Calculated properties

Au substituting for Al in A15 AlNb$_{3}$ (Pm-3n) (1 of 8 replaced) was studied in DFT-HSE06, where its substitutional energy equals 0.09 eV.